At the r2SCAN+rVV10 level, Al3SbSe4 (space group P2_1/m) shows a formation energy from the elements of -0.8 eV atom⁻¹.
According to DFT-r2SCAN, PbYbZn (space group P6_3mc) has a calculated density of 10.26 g/cm3, a formation energy ΔE_cp relative to the most competing phases of -6 meV/atom, an E_coh per atom of 2.58 eV atom⁻¹ and a DOS at E_F of 0.25 per eV per atom.
According to r2SCAN+U, BaFeO4Si (space group P2_1) has a V/N of 15 Å³/atom.
According to DFT-PBE, K3Se4V (space group Cmc2_1) (non-spin-polarized) has a calculated band gap of 1.1 eV.
At the r2SCAN+U level, Ba4Fe3O8 (space group I4/mmm) shows a calculated density of 5.96 g/cm3 and a formation energy ΔE_cp relative to the most competing phases of 13 meV/atom.
At the DFT-r2SCAN level, Pd2RhZn3 (space group P4/mmm) (non-spin-polarized) shows a bulk modulus B_0 of 172 GPa.
According to DFT-r2SCAN, Rh9Si5Y4 (space group R-3m) has a calculated density of 8.06 g/cm3, a formation energy ΔE_cp relative to the most competing phases of 27 meV/atom, an E_coh per atom of 6.01 eV atom⁻¹ and a DOS at E_F of 0.43 per eV per atom.
At the DFT-r2SCAN level, Ga4GdNi (space group Cmcm) shows a V/N of 17 Å³/atom.
At the r2SCAN+U level, AsF4Fe2La (space group C2) shows a calculated band gap of 1.3 eV.
According to DFT-PBE, hafnium oxide (space group P-3m1) has a calculated band gap of 4.8 eV. In the lab, HfO2 (phase not stated) shows a band gap of 5.8 eV (approximate).
According to DFT-r2SCAN, F9MgPd2Rb3 (space group P4/mmm) has a magnetic moment of 0.0 Bohr magnetons per atom.
According to r2SCAN+rVV10, Li2SrAs2 (space group I4/mmm) has a B of 46 GPa, a G-modulus of 39 GPa and a Young's modulus of 91 GPa.
At the DFT-r2SCAN level, titanium(III) oxyfluoride (space group C2/m) shows a calculated density of 4.04 g/cm3, a formation energy ΔE_cp relative to the most competing phases of 54 meV/atom, an E_coh per atom of 6.13 eV atom⁻¹ and a DOS at E_F of 0.28 per eV per atom. Experimentally, TiOF (rutile, P42/mnm) has a density of 4.22 g/cm³ (X-ray density, X-ray cell).
At the DFT-PBE level, CsLi2TaS4 (space group Ama2) shows a calculated band gap of 2.9 eV.
According to DFT-r2SCAN, TlPuO3 (space group P4/mbm) has a V/N of 16 Å³/atom.
At the DFT-HSE06 level, NaBiNi2O6 (space group P312) shows a calculated minimum direct energy gap of 2.51 eV.
At the HSE06 with spin-orbit coupling level, InLi3Si2Zn (space group Pmm2) shows a calculated band gap of 0.2 eV.
According to DFT-r2SCAN, InIr2Pa2 (space group P4/mbm) has a formation energy from the elements of -0.9 eV atom⁻¹.
At the r2SCAN+rVV10 with independent particles and G0W0's gap, at long wavelengths level, Cl2I2Ta (space group Immm) (gap: G0W0, wavelength: 450, thickness: 500) shows a long-wavelength refractive index (IPA) of 2.35 and a static birefringence Δn (IPA) of 0.220.
According to DFT-HSE06, Na2Se4TlV (space group I-42m) has a calculated band gap of 1.6 eV.
According to r2SCAN+U, K2Co(SeO3)2 (space group C2/m) (remark: the magnetic order is undecided) has a max. atomic moment of 2.66 μB, a net magnetization of 0.00 T and an energy advantage of parallel spin alignment over the best alternative arrangement of 0.0 meV per magnetic atom.
At the DFT-HSE06 level, CdClO2Tl (space group P2_1/m) shows a formation energy from the elements of -0.8 eV atom⁻¹.
According to r2SCAN+rVV10, SnSi3S8 (space group I-4) has a magnetic moment of 0.0 Bohr magnetons per atom.
According to r2SCAN+rVV10, CoO(OH) (space group P63mc) has a calculated density of 5.02 g/cm3, a formation energy ΔE_cp relative to the most competing phases of -22 meV/atom and an E_coh per atom of 4.54 eV atom⁻¹. Experiment gives CoO(OH) (heterogenite, R-3m) a density of 4.931 g/cm³ (calculated from X-ray cell).
At the DFT-HSE06 level, AgH2NaO2 (space group C2/m) shows a V/N of 11 Å³/atom.
At the DFT-PBE level, silver selenide (space group R32) shows a formation energy from the elements of 0.0 eV atom⁻¹. Measurements on Ag2Se (α, P212121) find a formation enthalpy of -38.7 kJ/mol (298 K, from 1045-1166 K vapour pressures, torsion Knudsen).
According to r2SCAN+U, Li3MgNbO5 (space group P-1) has a V/N of 9 Å³/atom.
According to DFT-r2SCAN, sodium ozonide (space group Imm2) has a formation energy from the elements of -0.6 eV atom⁻¹.
According to PBE force theorem, mean field, manganese monobromide (space group R-3m) (transition: Néel) has a mean-field Néel temperature from the magnetic force theorem of 702 K.
At the DFT-r2SCAN level, InNbPt (space group P4/nmm) shows a magnetic moment of 0.0 Bohr magnetons per atom.
At the r2SCAN+rVV10 level, CoI3O9 (space group R-3) shows a magnetic moment of 0.0 Bohr magnetons per atom.
According to DFT-HSE06, Ar2YInF6 (space group Fm-3m) has a formation energy from the elements of -2.7 eV atom⁻¹.